DFT results

1. rhombohedral ordered Cd₀.₈Zn₀.₂Se (R3m): the study of doping limits (r2SCAN+rVV10, against HSE06's band edges) n-type doping limit below the conduction band minimum -0.62 eV, p-type doping limit above the VBM -0.25 eV, lesser of the p-type doping limit above EV and the n-type doping limit below EC -0.62 eV
2. AgCdGaTe3 (Cm): the study of doping limits (r2SCAN+rVV10, against HSE06's band edges) n-type doping limit below the conduction band minimum 0.16 eV, p-type doping limit above the VBM -0.06 eV, lesser of the p-type doping limit above EV and the n-type doping limit below EC -0.06 eV